First-principles data

Compound, Space group, System, Functional, Remark, Result
wurtzite GaN, P63mc, "Nb on Ga's site, charge 0, spin 1, about C3v symmetry, nucleus: N with 4 Ga at 1.94 to 1.95 Å, 4.44 Å from the atom with the most spin, mean of 6 alike", r²SCAN on HSE06 geometries, in a test radical the isotropic part was over 25% off the all-electron value, isotropic ¹⁴N hfcc 1.00 MHz; dipolar hyperfine coupling T of ¹⁴N (A∥ = A_iso + 2T) 0.10 MHz
monoclinic HfO2, -, "arsenic substitutional on oxygen (AsO), 3-fold O site, q = +5, relaxed to an off-site As_i–V_O-like geometry, no phonon–carrier scattering, defect density 1e20 cm⁻³, isotropic average", PBEsol (partly with r²SCAN force constants) + T-matrix and Boltzmann transport, the same calculation in r2SCAN missed its lab check on dopants that give free carriers; the host's anharmonic force constants fit less well than usual, lattice thermal conductivity at 300 K with defect scattering from the mass difference only 12.6 W m-1 K-1
a-InZnO (In:Zn = 1:3), -, "O atom (bonded to 2 In and 2 Zn; 3.31 Å from the defect) at interstitial H (charge -1; as H on metal; nearest metals Zn at 1.6 Å, In at 1.9 Å, Zn at 2.7 Å, Zn at 3.0 Å and Zn at 3.1 Å)", r2SCAN, such values missed their lab check; a learned potential made the glass; usually not the lowest form at this charge, nuclear quadrupole coupling constant C_Q of ¹⁷O 1.92 MHz; asymmetry parameter of the nuclear quadrupole interaction 0.74
gaseous MnBr(CO)3, -, name: bromotricarbonylmanganese, binary-encounter-Bethe (BEB) theory on G0W0 levels//ωB97X-D3(BJ), not checked against measurements, 10 eV total electron ionisation (EI) cross-section 0.134 Å²; 12 eV total electron ionisation (EI) cross-section 0.819 Å²; 15 eV total electron ionisation (EI) cross-section 2.10 Å²; 20 eV total electron ionisation (EI) cross-section 4.79 Å²; 30 eV total electron ionisation (EI) cross-section 9.64 Å²; 50 eV total electron ionisation (EI) cross-section 14.2 Å²
H2 adsorbed on Mo(321) precovered with 2.4 (Cp) per nm², -, 1.67 nm² cell, r²SCAN+rVV10//rev-vdW-DF2, the same calculation in rev-vdW-DF2 missed its lab check on clean surfaces; it may split as it lands; the layer has a lower arrangement that the search missed; the clean surface's cell may differ in width, ΔΔE_ads vs. clean surface (positive = weaker binding) 0.01 eV
zinc blende GaSb, F-43m, "arsenic substitutional on gallium (AsGa), under the most favourable growth conditions for the dopant, Δμ_As = -0.46 eV and Δμ_Ga = -0.42 eV relative to the elemental phases", r²SCAN+rVV10 with HSE06 band edges, an unsure finite-size correction; not checked against measurements, energy of formation for net charge -1 with the electron chemical potential at the VBM 3.05 eV; energy of formation for net charge -2 with the electron chemical potential at the VBM 4.36 eV
c-In2O3, -, "pair made of a magnesium substitutional on indium and an aluminum substitutional on indium (MgIn–AlIn), charge 0, spin 1/2, on the In site with 6 O at a mean 2.18 Å and the In site with 6 O at a mean 2.19 Å, about C1 symmetry, nucleus: Al with 6 O at 1.92 to 2.02 Å, part of the defect, 1.97 Å from the atom with the most spin", PBEsol on HSE06 geometries, "a lower, rearranged state exists", ²⁷Al CQ 4.50 MHz; integrated spin magnetization in the atom's Voronoi volume -0.007 electrons
α-Al2O3, -, "pair made of a silicon substitutional on aluminum and a carbon substitutional on oxygen (SiAl–CO), lowest-energy configuration for each charge state", r2SCAN, the supercell may bias an open shell's anisotropy; not checked against measurements, "gradient of formation energy against tensile biaxial strain, (001) plane, charge +1, p-type limit (EF at VBM) 35 meV/%; strain sensitivity of the defect formation energy under [100] uniaxial tensile stress, signed minimum over orientations (q = +1, Fermi level at VBM) -11 meV/%; maximum strain derivative of the defect formation energy over orientations, uniaxial tension along [100], charge state +1, Fermi level at the VBM 33 meV/%"
a-InZnO (In:Zn = 1:2), -, "Zn atom (with a share of the trapped electrons; neighbours O at 1.90 and 2.05 Å; nearest metal Zn at 2.39 Å; 1.72 Å from the defect) at an O vacancy (charge 0; the missing O was bonded to 1 In and 3 Zn; nearest metals Zn at 1.7 Å, Zn at 1.8 Å, In at 2.2 Å, Zn at 2.7 Å and In at 3.0 Å)", HSE06 on r²SCAN geometries, such values missed their lab check; a learned potential made the glass; it may ionize in a larger cell; includes a lasting rearrangement of the glass, C_Q(⁶⁷Zn) 39.9 MHz; asymmetry parameter of the nuclear quadrupole interaction 0.84
gaseous SH(NMe2), -, name: (dimethylamido)hydridosulfur, binary-encounter-Bethe (BEB) theory on Hartree-Fock orbitals with an ωB97M-V threshold, not checked against measurements, 10 eV total electron ionisation (EI) cross-section 0.154 Å²
"hydroxylated anatase-phase TiO2 (001), terminal OH site density 4.7 per nm²", -, "reaction O-H* + MgCp2 → O-Mg(C5H5)* + CpH (first ligand exchange), 1.28 nm² supercell", HSE06-D3(BJ)//r²SCAN+rVV10, not checked against measurements; a structure isn't fully relaxed, "pre-reaction adsorption energy, negative when bound -1.10 eV"
"CH3CH2OH on the (0001) face of ruthenium precovered by 1,3-cyclohexadiene at 1.9 per nm²", -, "1.59 nm² cell, chd: 1,3-cyclohexadiene", rev-vdW-DF2, this method missed its lab check on clean surfaces, Ead (negative = bound) -0.68 eV
reaction Zr(CH3)2Cp2(g) + 2 SiH4(g) → ZrSi2(s) + CpH(g) + 7/2 C2H4(g) + 2 H2(g), -, -, RPBE//rev-vdW-DF2, "this method missed its lab check, putting depositions too far uphill", "electronic reaction energy ΔEr 0.49 eV; free energy of reaction, ΔGr, at 200 °C and a partial pressure of 1 bar for each gas -1.73 eV; free energy of reaction, ΔGr, at 300 °C and a partial pressure of 1 bar for each gas -2.21 eV; free energy of reaction, ΔGr, at 400 °C and a partial pressure of 1 bar for each gas -2.69 eV"
amorphous In-Ga-Zn oxide (In:Ga:Zn = 3:1:2), -, "O atom (of a hydroxyl; neighbours In at 2.21 Å (which has 5 O), In at 2.26 Å (6 O), In at 2.37 Å (6 O); H at 0.966 Å; 0.97 Å from the defect) at interstitial H (charge +1; as a hydroxyl; nearest metals Ga at 2.7 Å, In at 2.8 Å, In at 2.8 Å, In at 2.8 Å and Zn at 2.9 Å)", LAK with a full core hole on r²SCAN geometries, such values missed their lab check; a learned potential made the glass; includes a lasting rearrangement of the glass, "O K-edge absorption onset shift relative to the same atom without the defect 0.94 eV; ΔE_centroid (O K-edge XAS, relative to the same atom without the defect) 0.97 eV"
reaction CO* → C* + O* on Si-terminated Mo3Si(110) precovered with 3.0 CO per nm², -, supercell area of 1.35 nm², r²SCAN+rVV10//rev-vdW-DF2, the same calculation in rev-vdW-DF2 missed its lab check on clean surfaces' barriers, "activation barrier relative to the adsorbed reactant 1.92 eV; reverse activation barrier from the separately adsorbed products 1.40 eV; TS energy shift, covered minus clean surface, gas-referenced -0.15 eV"
Ti2N, P4_2/mnm, palladium substitutional on titanium (PdTi), optB86b-vdW on r²SCAN geometries, not checked against measurements, heat of solution of palladium (references: bulk Pd and bulk Ti) 2.74 eV
InGaZnO4, P2/m, "pair made of interstitial oxygen and a tungsten substitutional on indium (O(i)–W(In)), ordered cation arrangement, at the In site with 6 O nearest neighbours, mean distance 2.19 Å, net magnetization 1 μB in charge state +2 and 0 μB in charge state +1, metastable structure in charge state +1", r2SCAN, one charge is never the lowest (negative U); this method missed its lab check, (2+/1+) CTL above the VBM 0.21 eV; (2+/1+) CTL below the CBM 1.58 eV
ordered Hf0.5Zr0.5O2, Pc, "nitrogen substitutional on oxygen (NO), O site, CN = 1 Hf + 2 Zr, ⟨d⟩ = 2.11 Å, M = 0 μB (q = +3) and 1 μB (q = +2), metastable geometry for q = +2", HSE06, it has rearranged away from the named sites, offset ΔQ of the potential energy curve minima for charge states +3 and +2 5.29 amu^½ Å; largest single-atom relaxation between charge states +3 and +2 0.65 Å
cubic Y2O3, Ia-3, "Ge on Y's site next to Zr on Y's site, charge +1, spin 1/2, on the Y site with 6 O at a mean 2.28 Å and the Y site with 6 O at a mean 2.28 Å, about C1 symmetry, nucleus: O with 1 Ge at 1.84 Å and 3 Y at 2.33 to 2.44 Å, 1.84 Å from the atom with the most spin", r²SCAN on HSE06 geometries, this charge is never the stable one; in a test radical the isotropic part was over 25% off the all-electron value, Fermi contact hyperfine coupling a_iso of ¹⁷O -50.7 MHz; A_dip(¹⁷O) (A∥ = A_iso + 2A_dip) -13.8 MHz
β-Ga2O3, -, "pair made of a hydrogen interstitial defect and a hafnium substitutional on gallium (H(i)–Hf(Ga)), lowest-energy configuration for each charge state", r2SCAN, the pair may not be bound; not checked against measurements, "defect relaxation volume in charge state +2 at EF = E_VBM 10.8 Å³; relaxation volume in charge state +2 with the Fermi level at the conduction band minimum 25.2 Å³; gradient of formation energy against tensile biaxial strain, (001) plane, charge +2, p-type limit (EF at VBM) -162 meV/%; linear coefficient of E_f(ε) for uniaxial stress in the [100] direction, ε > 0 in tension, charge state +2, εF at the VBM -29 meV/%"
amorphous Ga-Zn oxide (Ga:Zn = 1:1), -, "Ga atom (bonded to 5 O; to 4 O without the defect; 2.44 Å from the defect) at interstitial H (charge +1; as a hydroxyl; nearest metals Ga at 2.4 Å, Zn at 2.7 Å, Ga at 2.8 Å, Zn at 2.8 Å and Ga at 3.4 Å)", r2SCAN, "not checked against measurements; a learned potential made the glass; without the cell's charged background, about 0.2 eV higher per unit of positive charge; with the core hole its sign may differ", initial-state ΔBE(Ga 1s) vs. the Ga mean in the defect-free film 0.15 eV; initial-state Ga 1s core-level shift (CLS) from the same atom's binding energy in the pristine structure 0.34 eV
"(2×1) Ge(100) with H on every dimer atom, one each, after 6.3 nm⁻² of the H is displaced by Br", -, "removal of one surface atom as GeBr2(g), 1.28 nm² supercell", RPBE//r²SCAN+rVV10, not checked against measurements; an upper bound, "energy cost of removal at the easiest site found, with any ligands abstracted from the surface 1.63 eV"
PbSe, Fm-3m, "cleavage on the (111) plane, cut between atomic planes 1.78 Å apart, with Se outermost on one side and Pb on the other", r2SCAN, on a k-mesh that may miss the band edges, calculated bandgap at a rigid opening displacement of 1.05 Å 0.37 eV; calculated bandgap at a rigid opening displacement of 1.4 Å 0.00 eV; calculated bandgap at a rigid opening displacement of 1.9 Å 0.00 eV; calculated bandgap at a rigid opening displacement of 2.6 Å 0.00 eV; calculated bandgap at a rigid opening displacement of 3.6 Å 0.00 eV
γ-InSe (R3m) doped with Br on 3.12% of the Se sites (5.3×10²⁰ cm⁻³), -, "bulk layered crystal, periodic array of neutral dopants, site bound to 3 In within the top half of its layer (z axis), at the pristine r2SCAN+rVV10 lattice, dopant on a 3m site, spin-orbit coupling not included", r²SCAN on r²SCAN+rVV10 geometries, "not checked against measurements; another form is close in energy, and other methods may prefer it", "root-mean-square matrix element for electron scattering by dopants, multiplied by the cell volume, at wavevector transfer 0.94 Å⁻¹ and 0.76 eV from the band edge 56 eV Å³"